Simulation summary

Calculations on the gas-phase reaction HfCpCl3 + cyclo[NHSiH2NHSiH2] → Hf(cyclo[NSiH2NHSiH2])CpCl2 + HCl (second reactant: a molecular model of a silazane ring of two Si; surface modeled: silicon nitride) with ωB97X-D3(BJ) (remark: a structure keeps a stray imaginary mode) yield a change in entropy from reactants to products at 298 K and 1 bar of -28.3 J/(mol K) and a ΔZPE of reaction of -10.5 kJ mol⁻¹.
With ωB97X-D3(BJ) (ωB97X-V for some structures), we obtain for the gas-phase silylation Ru(Me-amd)2(CO)2 + SiH4 → Ru(Me-amd)(SiH3)(CO)2 + HMe-amd (HMe-amd: N,N'-dimethylacetamidine, Me-amd: N,N'-dimethylacetamidinate) a change in entropy from reactants to products at 298 K and 1 bar of 51.3 J/(mol K) and a ΔZPE of reaction of 10.9 kJ mol⁻¹.
Calculations on gas-phase ligand exchange between Ni(CH2CHCH2)2 and Zn(C2H5)2 to form Ni(CH2CHCH2)(C2H5) and Zn(CH2CHCH2)(C2H5) with ωB97X-D3(BJ) yield a change in entropy from reactants to products at 298 K and 1 bar of 22.7 J/(mol K) and a ΔZPE of reaction of -4.0 kJ mol⁻¹.
Calculations on the gas-phase protolysis Al(CH3CH(CH3)O)(CH3)2 + N2H4 → Al(NH2NH)(CH3)2 + CH3CH(CH3)OH with ωB97X-D3(BJ) yield a change in entropy from reactants to products at 298 K and 1 bar of -4.4 J/(mol K) and a ΔZPE of reaction of -1.3 kJ mol⁻¹.
With ωB97X-D3(BJ), we obtain for the gas-phase reaction Mo(MeCp)(CO)(NO) + cyclo[NHSiH2NHSiH2] → MoH(cyclo[NSiH2NHSiH2])(MeCp)(CO)(NO) (second reactant: a molecular model of a silazane ring of two Si; surface modeled: silicon nitride) (remark: a structure keeps a stray imaginary mode) a change in entropy from reactants to products at 298 K and 1 bar of -179.7 J/(mol K) and a ΔZPE of reaction of -2.2 kJ mol⁻¹.
Calculations on the gas-phase protolysis ScCl3 + CH3CH(CH3)OH → Sc(CH3CH(CH3)O)Cl2 + HCl with ωB97X-D3(BJ) yield a change in entropy from reactants to products at 298 K and 1 bar of -15.6 J/(mol K) and a ΔZPE of reaction of -11.3 kJ mol⁻¹.
With ωB97X-D3(BJ), we obtain for the gas-phase ligand exchange Ir(acac)(CO)2 + Al(C2H5)3 → Ir(C2H5)(CO)2 + Al(C2H5)2(acac) (acac: acetylacetonate) a change in entropy from reactants to products at 298 K and 1 bar of -8.2 J/(mol K) and a ΔZPE of reaction of -0.4 kJ mol⁻¹.
With ωB97X-D3(BJ), we obtain for the gas-phase insertion reaction of SiH2 with Al(CH3)2Cl giving Al(SiH2CH3)(CH3)Cl a change in entropy from reactants to products at 298 K and 1 bar of -147.3 J/(mol K) and a ΔZPE of reaction of 18.3 kJ mol⁻¹.